Simulation summary

* calcium tungsten oxide (Ca₂W₃O₈) (Cm): r²SCAN+U density 7.69 g/cm³, energy above competing phases 170 meV/atom
* SrBi2O4 (C2/m): r²SCAN+rVV10 density 7.59 g/cm³, energy above competing phases -23 meV/atom, cohesive energy 4.51 eV/atom; vs observed: density = 7.392 g/cm³ (from XRD lattice parameters)
* BaBiO(BO₃) (Pnma): DFT-r2SCAN density 6.46 g/cm³, energy above competing phases -16 meV/atom, cohesive energy 5.52 eV/atom
* lutetium yttrium iridium boride (LuYIr₈B₈) (P4̄m2): DFT-r2SCAN density 14.68 g/cm³, energy above competing phases 63 meV/atom, cohesive energy 6.93 eV/atom, states at Fermi level 0.37 per eV per atom